First-principles data

HfTa2C3 (space group I4/mmm, no. 139)
functional: PBE
near-Fermi-level density of states (DOS, window half-width ≈ 0.2 eV): 0.293 states/eV per atom

MgSiPAs (space group R3m, no. 160), (0001) plane strained biaxially by -3%
functional: PBE+D3(BJ)
near-Fermi-level density of states (DOS, window half-width ≈ 0.2 eV): 0.388 states/eV per atom
Fermi velocity averaged over the Fermi surface: 4.148 10⁵ m/s
energy difference ΔE with respect to the unstrained lattice: 13.78 meV/atom
avg. in-plane stress (+ = tension): -3.392 GPa